With r2SCAN, we obtain for an O atom (bonded to 1 Ga and 2 Zn at 1.85 to 1.91 Å) in amorphous In-Ga-Zn-O (In:Ga:Zn = 1:3:2) (defect-free, quenched sample 6) (remark: such values missed their lab check; a learned potential made the glass) a ¹⁷O quadrupole coupling C_Q (eQV_zz/h) of -3.47 MHz and an EFG tensor asymmetry of 0.61.